{"compound": "clean W(110)", "system": "tetrakis(ethylmethylamido)hafnium adsorbed on a full inhibitor layer of acetylacetone (enol) (bound by Hacac → C5H7O2* + ½ H2; 2.7 per nm²), less one molecule per cell,, 1.48 nm² supercell", "method": "r²SCAN+rVV10", "d(H_ads–W_surf), shortest [Å]": 2.36, "height of the precursor's Hf relative to the undisturbed layer's topmost non-H atom [Å]": 2.9, "Bader charge of the adsorbate [e]": -0.01}